the KSi2P3(110) surface in C2/c (terminated by 2 P, with 2 Si beneath, from the bulk band edges) was studied in r²SCAN, where its EA equals 3.60 eV.
the La2Si3O9(11-2) surface in C2/m (O-terminated, with O and 2 O beneath, from the bulk band edges) was studied in HSE, where its EA equals 1.62 eV.
Within r²SCAN, the (001) surface of Sr2P2O7 in Pnma (ending in O (out of 3 O) over P, O, 2 O (out of 3 O) and Sr, from the bulk band edges) is found to have an EA of 2.79 eV.
Within r2SCAN+U, the double perovskite Sr2CoNbO6(100) surface in Fm-3m (CoNbO4-terminated, with Sr2O2 beneath, from the bulk band edges) is found to have an EA of 3.93 eV.
Within HSE, the BeCdSi2P4(100) surface in I-4 (terminated by 2 P, with BeCdSi2 beneath, from the bulk band edges) is found to have an EA of 3.77 eV.
The (001) surface of Ba3P3N7 in P2/c (ending in Ba over PN, from the bulk band edges) was studied in HSE, where its EA equals -0.03 eV.
Within r2SCAN+U, the (110) surface of NiTa2O6 in P42/mnm (ending in 2 O over O, from the bulk band edges) is found to have an EA of 4.58 eV.
the YWB4(010) surface in Pbam (B-terminated, with B and Y beneath, from the bulk band edges) was studied in HSE, where its EA equals 4.16 eV.
the Cu2ZnO4(100) surface in Fd-3m (terminated by a half layer of Zn, with 2 O beneath, from the bulk band edges) was studied in r²SCAN, where its EA equals 5.76 eV.
Within r2SCAN+rVV10, the Ruddlesden-Popper rubidium tetrachlorocadmate(101) surface (terminated by a half layer of Cl, with Rb beneath, from the bulk band edges) is found to have an EA of 2.73 eV.
Within HSE, the BaCu2O3(001) surface in Cmmm (terminated by a half layer of Ba, with Cu2O3 beneath, from the bulk band edges) is found to have an EA of -0.23 eV.
Within r2SCAN+rVV10, the (100) surface plane of MoO2(NO3)2 (dioxomolybdenum(VI) nitrate) in P21/c (O-terminated, with ON beneath, from the bulk band edges) is found to have an EA of 5.54 eV.
Within HSE, the AgBi3O6(110) surface in P2/m (O-terminated, with O and O beneath, from the bulk band edges) is found to have an EA of 4.78 eV.
Within HSE, the BaMnP2O7(010) surface in P-1 (terminated by 2 O, with Mn beneath, from the bulk band edges) is found to have an EA of 1.21 eV.
the Ba3Zr2MoO9(20-1) surface in C2/m (Ba3O3-terminated, with Zr2MoO6 beneath, from the bulk band edges) was studied in r2SCAN+U, where its EA equals 1.52 eV.
The (110) surface plane of Sr(NO3)2 (strontium dinitrate) in Pa-3 (terminated by a half layer of O, with NO2 beneath, from the bulk band edges) was studied in r²SCAN, where its EA equals 3.78 eV.
Within r2SCAN+U, the mullite-type Bi2Fe2Ga2O9(001) surface (terminated by a half layer of Bi2O2, with 2 O beneath, from the bulk band edges) is found to have an EA of 2.71 eV.
The (10-11) surface of Li2BeF4 in R-3 (ending in Be over Li, from the bulk band edges) was studied in HSE, where its EA equals 0.14 eV.
Within HSE, the Ni4TiGeO8(111) surface in F-43m (terminated by a half layer of Ni, with 4 O and Ti beneath, from the bulk band edges) is found to have an EA of 1.40 eV.
The (001) surface of Ge4SeS3 in P-1 (ending in 2 Ge over 2 S, from the bulk band edges) was studied in r2SCAN+rVV10, where its EA equals 3.69 eV.
The (112) surface plane of GaVO4 (gallium orthovanadate) in I-4 (O-terminated, with 2 O beneath, from the bulk band edges) was studied in r²SCAN, where its EA equals 5.20 eV.
Within HSE, the α-zinc(II) sulfate(100) surface (terminated by a half layer of Zn, with 3 O beneath, from the bulk band edges) is found to have an EA of 2.17 eV.
the MgSn2O3(101) surface in Pnma (terminated by Sn (out of SnO), with O (out of Sn2O), Sn, O, Mg, O, 2 Sn (out of Sn2O), O (out of SnO) and O beneath, from the bulk band edges) was studied in HSE, where its EA equals 3.51 eV.
Within r2SCAN+rVV10, the monoclinic diarsenic triselenide(010) surface in P21/c (Se-terminated, with Se and As beneath, from the bulk band edges) is found to have an EA of 3.97 eV.
The (100) surface of BaLa2NiO5 in Immm (ending in BaLa2NiO5 over BaLa2NiO5, from the bulk band edges) was studied in HSE, where its EA equals 0.80 eV.
the Ag3P11(20-1) surface in Cm (terminated by 2 P, with P and Ag beneath, from the bulk band edges) was studied in r²SCAN, where its EA equals 4.11 eV.
the KHTeOF4(10-1) surface in P21 (terminated by a half layer of F, with a half layer of F and Te beneath, from the bulk band edges) was studied in HSE, where its EA equals 1.67 eV.
The (001) surface of Ba5Si2N6 in P212121 (ending in Ba over BaN, from the bulk band edges) was studied in HSE (remark: The ionisation energy lies outside the usual range, so it may be wrong), where its EA equals -0.91 eV.
the monoclinic divanadium trioxide(100) surface (O-terminated, with V beneath, from the bulk band edges) was studied in r2SCAN+U, where its EA equals 3.45 eV.
Within r²SCAN, the YAl7N8(021) surface in Cm (Al4N3-terminated, with N beneath, from the bulk band edges) is found to have an EA of 2.09 eV.
the half-Heusler LiCdAs(110) surface (LiCdAs-terminated, with LiCdAs beneath, from the bulk band edges) was studied in HSE, where its EA equals 3.77 eV.
the Bi2OSe2(001) surface in P4/nmm (Se-terminated, with Bi beneath, from the bulk band edges) was studied in r2SCAN+rVV10, where its EA equals 4.59 eV.